Simulation summary

formula & space group & theory & N(E) within ~0.2 eV of E$_F$ [states/eV per atom] \\
\hline
TiPd$_2$NiGe$_2$ & P$\bar{4}$m2 & SCAN & 1.044 \\
LaZnPb & P6$_3$mc & HSE & 0.458 \\